## tetragonal barium peroxide
r2SCAN+rVV10 results
formation energy from the elements: -2.17 eV per atom
experiment: formation enthalpy -634.3 kJ/mol (single crystal, 298 K)

## orthorhombic ScNiP (space group Pnma, No. 62), (2 1 0)-oriented surface, NM calculation
PBEsol results
surface energy per unit area: 1.57 J m-2

## Li3Pd3Be2 (space group P-62m)
r2SCAN results
mass density: 5.95 g/cm3
decomposition energy ΔEd (compound minus competing phases): -8 meV/atom
cohesive energy of the solid: 3.53 eV per atom
N(EF): 0.23 per eV per atom

## rhombohedral Fe4AlSi3 (space group R3, No. 146), (3-1-21)-oriented surface
r2SCAN results
surface energy per unit area: 2.05 J m-2

## orthorhombic Sc7In3N2 (space group Cmmm, No. 65)
r2SCAN results
bulk modulus B: 97 GPa

## cubic Nb3Rh (space group Pm-3n, No. 223), (2 1 1)-oriented surface
r2SCAN+rVV10 results
surface energy per unit area: 2.94 J m-2

## orthorhombic silicon monoselenide (space group Cmc21, No. 36), (0 1 0)-oriented surface
HSE06, as a correction to r2SCAN+rVV10 results
HSE06 ionization potential: 5.08 eV
EA (HSE06, most stable surface): 4.06 eV

## monoclinic titanium(IV) carbonate (space group P21/c, No. 14)
DD-r2SCANH results
calculated band gap Eg: 4.62 eV